First-principles data

NiIr8 in I4/mmm, #139; SevenNet-0 (machine-learned potential); formation energy from the elements 0.01 eV atom⁻¹
Ru6Ta5Zr in P2/m, #10; r2SCAN+SOC; electronic density of states near the Fermi level (within about 0.4 eV) 0.638 states/eV per atom
ordered Ga0.875Al0.125As0.875Sb0.125 in R3m, #160, neutral Ga vacancy (V_Ga) (site 4 of 7), 48 atoms per supercell; DFT-LDA (remark: doubtful); net spin magnetisation per cell 0.180 μ_B; maximum site-projected spin moment 0.037 μ_B
NaAlSe2 in I4/mcm, (100) surface, 11.3 Å film; r²SCAN; electron affinity (EA) 3.37 eV
Ca3Cu4Si2 in C2/m, (010) surface, 6.0 Å film; GGA-PBEsol; electronic density of states near the Fermi level (within about 0.2 eV) 0.768 states/eV per atom
Cu4Y3Si2 in C2/m, #12, (110) slab, film 7.6 angstroms in thickness; PET-OMAD-S (machine-learned potential); E_surf 1.53 J m⁻²
In3Ag2RhLa3 in P-62m, #189, (10-10) slab, film 19.5 angstroms in thickness; r2SCAN+SOC (remark: doubtful: it includes the strain energy of another functional's geometry); E_surf 0.86 J m⁻²
In2Ir2Sr in I4/mmm, #139, (100) slab, film 4.5 angstroms in thickness; HSE (remark: doubtful); electronic density of states near the Fermi level (within about 0.2 eV) 0.473 states/eV per atom
Ag2PbBr4 in C2/m, (010) surface, 11.2 Å film; r²SCAN; IP 6.10 eV
Pd5VAs in P4/mmm, #123, Zn at the Pd position (Zn_Pd) (11-fold site), 1 in every 20 substituted; r2SCAN+D3(BJ)-ATM (remark: doubtful: it includes the strain energy of another functional's geometry); energy of substitution 0.66 eV
ordered Ta0.25Nb0.75Co in Pm, #6; GGA-PBEsol; atomic volume 13.9 Å³/atom
NiAs-type TiS, N at the S position (N_S), 1 in every 18 substituted; r2SCAN+D3(BJ); electronic density of states near the Fermi level (within about 0.4 eV) 0.594 states/eV per atom